Computed values

Formula  Method  Remark  Result
MoO2Cl2 adsorbed on Mo(111)  rev-vdW-DF2  some starts fell apart, so it may be short-lived  zero-point energy change on adsorption 0.01 eV; net Bader charge on the adsorbate -2.15 e; work function change on adsorption (one adsorbate per 1.2 nm²) 0.29 eV; highest harmonic wavenumber of the adsorbate 633 cm-1
cyclo[CH(SiCl3)CHCHCHCH]* on Si-terminated NiSi2(111)  rev-vdW-DF2  -  zero-point energy change on adsorption 0.02 eV; net Bader charge on the adsorbate -1.01 e; work function change on adsorption (one adsorbate per 1.15 nm²) -0.02 eV; highest harmonic wavenumber of the adsorbate 3105 cm-1
WCl4 adsorbed on W(110)  rev-vdW-DF2  -  zero-point energy change on adsorption 0.03 eV; net Bader charge on the adsorbate -1.36 e; work function change on adsorption (one adsorbate per 1.14 nm²) -0.30 eV; highest harmonic wavenumber of the adsorbate 300 cm-1
Al(CH3)2Cl on Al/Co-terminated CoAl(110)  rev-vdW-DF2  some starts fell apart, so it may be short-lived  zero-point energy change on adsorption 0.01 eV; net Bader charge on the adsorbate -0.03 e; work function change on adsorption (one adsorbate per 0.91 nm²) 0.11 eV; highest harmonic wavenumber of the adsorbate 2990 cm-1
CH3CH(CH3)OH adsorbed on Ru(0001)  rev-vdW-DF2  -  zero-point energy change on adsorption 0.01 eV; net Bader charge on the adsorbate 0.02 e; work function change on adsorption (one adsorbate per 1.02 nm²) -0.97 eV; highest harmonic wavenumber of the adsorbate 3486 cm-1
CH3CH2CH2N(CH3)CH3 adsorbate on the aluminum-terminated (001) face of θ-CuAl2  rev-vdW-DF2  -  zero-point energy change on adsorption 0.05 eV; net Bader charge on the adsorbate -0.15 e; work function change on adsorption (one adsorbate per 1.46 nm²) -0.83 eV; highest harmonic wavenumber of the adsorbate 3036 cm-1
SiH2Cl2/NbSi2(10-12) (Si-terminated)  rev-vdW-DF2  some starts fell apart, so it may be short-lived  zero-point energy change on adsorption -0.04 eV; net Bader charge on the adsorbate -0.66 e; work function change on adsorption (one adsorbate per 1.53 nm²) 0.16 eV; highest harmonic wavenumber of the adsorbate 1441 cm-1
CO adsorbed on the (131) surface of C54-phase TiSi2 with mixed Si/Ti termination (lattice parameters a < b < c)  rev-vdW-DF2  -  zero-point energy change on adsorption 0.06 eV; net Bader charge on the adsorbate -1.08 e; work function change on adsorption (one adsorbate per 1.11 nm²) 0.31 eV; highest harmonic wavenumber of the adsorbate 1388 cm-1
H2O2 adsorbed on Rh(111)  rev-vdW-DF2  some starts fell apart, so it may be short-lived  zero-point energy change on adsorption 0.01 eV; net Bader charge on the adsorbate -0.02 e; work function change on adsorption (one adsorbate per 1.01 nm²) 0.01 eV; highest harmonic wavenumber of the adsorbate 3473 cm-1
AlH3(N(CH3)3) on Al3Sc(111) terminated by both Al and Sc  rev-vdW-DF2  some starts fell apart, so it may be short-lived  zero-point energy change on adsorption 0.03 eV; net Bader charge on the adsorbate -0.37 e; work function change on adsorption (one adsorbate per 1.16 nm²) -1.22 eV; highest harmonic wavenumber of the adsorbate 3043 cm-1
MoCl3 on Si-terminated hexagonal MoSi2(10-11)  rev-vdW-DF2  the surface itself rearranges; some starts fell apart, so it may be short-lived  zero-point energy change on adsorption 0.03 eV; net Bader charge on the adsorbate -1.02 e; work function change on adsorption (one adsorbate per 1.07 nm²) 0.39 eV; highest harmonic wavenumber of the adsorbate 325 cm-1
CH3CH(CH3)CH3/RuAl(100) (Al-terminated)  rev-vdW-DF2  -  zero-point energy change on adsorption -0.01 eV; net Bader charge on the adsorbate -0.09 e; work function change on adsorption (one adsorbate per 1.07 nm²) -0.19 eV; highest harmonic wavenumber of the adsorbate 2995 cm-1